| crystal | symmetry | system | method | result |
|---|---|---|---|---|
| PNO2F6 | Cmmm | at 0.5 GPa | HSE06+BSE | binding energy of the lowest direct exciton 2.943 eV; energy of the lowest bright exciton 3.857 eV |
| KZrF5 (potassium zirconium fluoride) | Immm | -1.5% biaxial strain in the (001) plane | HSE06+BSE | binding energy of the lowest direct exciton 3.573 eV; energy of the lowest bright exciton 6.839 eV; refractive index at 589 nm with excitons 1.454 |